CdPd2PtO6 (Cmmm, #65) / r2SCAN meta-GGA / theoretical E_gap with SO coupling 0.00 eV
VRu3Ir (P21/m, #11) / r2SCAN meta-GGA / theoretical E_gap with SO coupling 0.00 eV
La4AuBr5 (C2/m) / HSE06 hybrid DFT / theoretical E_gap with SO coupling 0.00 eV
HfFe4Ge6 (I-42m, #121) / r2SCAN meta-GGA / theoretical E_gap with SO coupling 0.00 eV